When an In atom (bonded to 3 N of the surface) of reacted InMe3 (split into In (on N) and 3 × CH3 (on Si)) on β-Si3N4 (0001) surface without adsorbates (coverage = 0.67/nm2) is calculated with HSE06 ΔSCF on r2SCAN+rVV10 geometries (remark: its lab check passed, but had no case like this; the surface is metastable, as it has a lower form; its calibration, in a metal, may not carry over; other products may be lower), the In 3d5/2 core-electron binding energy (CEBE) from the adsorbate-free substrate's vacuum level on a scale anchored to one measured line is 451.11 eV.
When an In atom (bonded to Ni of the surface) of reacted InCl3 (split into In (on Ni) and 3 × Cl (on Si)) on bare NiSi (010) substrate (Pnma axes, b < a, c) (coverage = 0.89/nm2) is calculated with r2SCAN ΔSCF on r2SCAN+rVV10 geometries (remark: its lab check passed, but had no case like this; the thin slab distorts; the surface is metastable, as it has a lower form; its calibration, in a metal, may not carry over; other products may be lower), the In 3d5/2 XPS peak position on a Fermi-referenced binding-energy scale calibrated with one measured line is 444.35 eV.
We ran r2SCAN ΔSCF on r2SCAN+rVV10 geometries on an In atom (in ClIn; bonded to Cl, and to 2 Ru of the surface) of reacted InCl3 (split into ClIn (on Ru) and 2 × Cl (on Al and Ru)) on bare RuAl(110) (coverage 1.00 per nm²) (remark: its lab check passed, but had no case like this; its calibration, in a metal, may not carry over; other products may be lower) and found that its In 3d5/2 XPS peak position on a Fermi-referenced binding-energy scale calibrated with one measured line is 443.80 eV.
We ran HSE06 ΔSCF on r2SCAN+rVV10 geometries on an In atom (bonded to 6 O) of gaseous tris(acetylacetonato)indium (In(acac)3) (isolated-molecule calculation) (remark: its lab check passed, but lacked some of these elements; its calibration, in a metal, may not carry over) and found that its E_B(In 3d5/2) (E_vac = 0, calibrated to one experimental line) is 449.85 eV.
We ran HSE06 ΔSCF on r2SCAN+rVV10 geometries on InP(100)-(2×2), ending in P dimers with one H each (remark: its lab check passed, but had no case like this; its calibration, in a metal, may not carry over) and found that its indium 3d5/2 ionisation energy (interior line, approx. 6 Å below the surface, relative to vacuum, calibrated against a single measured line) is 448.94 eV.
When an In atom (in CH3In; bonded to C, and to 2 N of the surface) of reacted InMe3 (split into CH3In (on N) and 2 × CH3 (on Al)) on bare AlN(10-10) (coverage 1.08 per nm²) is calculated with PBEsol ΔSCF on r2SCAN+rVV10 geometries (remark: its lab check passed, but had no case like this; its calibration, in a metal, may not carry over; other products may be lower), the In 3d5/2 core-electron binding energy (CEBE) from the adsorbate-free substrate's vacuum level on a scale anchored to one measured line is 450.17 eV.
We ran PBEsol ΔSCF on r2SCAN+rVV10 geometries on a-InGaZnO4 functionalized with OH at 6.9 groups/nm² (remark: its lab check passed, but had no case like this; one small patch, and a learned potential made the glass; the surface is metastable, as it has a lower form; its calibration, in a metal, may not carry over) and found that its indium 3d5/2 ionisation energy (interior line, approx. 5 Å below the surface, relative to vacuum, calibrated against a single measured line) is 448.82 eV, its gallium 2p3/2 ionisation energy (interior line, approx. 5 Å below the surface, relative to vacuum, calibrated against a single measured line) is 1121.49 eV and its zinc 2p3/2 ionisation energy (interior line, approx. 5 Å below the surface, relative to vacuum, calibrated against a single measured line) is 1025.75 eV.
We ran r2SCAN ΔSCF on r2SCAN+rVV10 geometries on an In atom (bonded to 3 C, and to F of the surface) of intact adsorbed InMe3 on F-terminated amorphous Al2O3 (7.2 F nm⁻²) (coverage = 0.90/nm2) (remark: its lab check passed, but had no case like this; one small patch, and a learned potential made the glass; the surface is metastable, as it has a lower form; its calibration, in a metal, may not carry over; at best metastable, as a reacted form is lower; a bond of the surface opens) and found that its In 3d5/2 core-electron binding energy (CEBE) from the adsorbate-free substrate's vacuum level on a scale anchored to one measured line is 452.10 eV.
We ran r2SCAN ΔSCF on r2SCAN+rVV10 geometries on a surface In atom (bonded to 5 O, and to S of the adsorbate; 1.4 Å below the adsorbate-free surface's top heavy atom; one of 2 alike) beside the adsorbed product of the step OH* + EtSH → SEt* + H2O on hydroxylated (111)-oriented slab of bixbyite In2O3 with 3.4 bridged OH groups per nm² (coverage = 0.56/nm2) (remark: its lab check passed, but had no case like this; its calibration, in a metal, may not carry over; the product may have lower forms) and found that its In 3d5/2 core-electron binding energy (CEBE) from the adsorbate-free substrate's vacuum level on a scale anchored to one measured line is 448.38 eV.
When an In atom (in Cl2In; bonded to 2 Cl, and to Co and 2 Si of the surface) of reacted InCl3 (split into Cl2In (on Co and Si) and Cl (on Co and Si)) on bare CoSi2(111) slab whose topmost trilayer is Si–Co–Si (coverage = 0.91/nm2) is calculated with RPBE ΔSCF on r2SCAN+rVV10 geometries (remark: its lab check passed, but had no case like this; its calibration, in a metal, may not carry over; other products may be lower), the In 3d5/2 XPS peak position on a Fermi-referenced binding-energy scale calibrated with one measured line is 444.56 eV.
We ran r2SCAN ΔSCF on r2SCAN+rVV10 geometries on an In atom (in CH3In; bonded to C, and to 2 O of the surface) of the adsorbed product of the step O-H* + O-InMe2* → (O)2InMe* + CH4 (earlier: InMe3 binds at O-H and loses Me as CH4) on amorphous SiO2 with 4.1 OH per nm² (coverage 0.69 per nm²) (remark: its lab check passed, but had no case like this; one small patch, and a learned potential made the glass; the surface is metastable, as it has a lower form; its calibration, in a metal, may not carry over; the product may have lower forms) and found that its In 3d5/2 core-electron binding energy (CEBE) from the adsorbate-free substrate's vacuum level on a scale anchored to one measured line is 451.77 eV.
We ran RPBE ΔSCF on r2SCAN+rVV10 geometries on an In atom (bonded to 3 C) of gaseous triethylindium (InEt3) (isolated-molecule calculation) (remark: its lab check passed, but lacked some of these elements; its calibration, in a metal, may not carry over) and found that its E_B(In 3d5/2) (E_vac = 0, calibrated to one experimental line) is 450.03 eV.
When an In atom (in CH3In; bonded to C, and to 2 Si of the surface) of reacted InMe3 (split into CH3In (on Si) and 2 × CH3 (on Si)) on clean Si(100)-p(2×2) surface with asymmetric dimers (coverage = 0.85/nm2) is calculated with r2SCAN ΔSCF on r2SCAN+rVV10 geometries (remark: its lab check passed, but had no case like this; its calibration, in a metal, may not carry over; other products may be lower), the In 3d5/2 core-electron binding energy (CEBE) from the adsorbate-free substrate's vacuum level on a scale anchored to one measured line is 449.43 eV.